Computed values

Q: What does r2SCAN give for B$_{2}$In$_{2}$PAs$_{3}$ in Cm, No. 8?
A: The crystallographic density D$_{x}$ is 5.253 g/cc, the ⟨d$_{NN}$⟩ is 2.187 angstrom, the cell length a is 14.52 angstrom, the unit cell dimension b is 3.776 angstrom, the c is 6.545 angstrom and the conventional-cell β is 116.7 °.

Task: estimate the r2SCAN result for the Ti-Au compound TiAu$_{2}$ in P4/nmm, No. 129.
Answer: crystallographic density D$_{x}$ 14.28 g/cc, ⟨d$_{NN}$⟩ 2.772 angstrom, cell length a 3.381 angstrom, c 8.991 angstrom and average distance from the Au site to its 12 nearest neighbors 2.954 angstrom